First-principles data

Formula, Space group, System, Method, Largest long-lived d-shell local moment in the paramagnetic state [μB], Highest instantaneous on-site magnetic moment of the d electrons [μB]
Pd3NiGa4, R3, "Zn substituting for Ga (next to 6 Ga, 1 Ni and 6 Pd), 25% Zn", PBEsol+DMFT, 0.078, 0.968
NiCu₂Al₂, R-3m, "Li_Ni defect, 1 in every 7 substituted", PBEsol+DMFT, 0.274, 1.020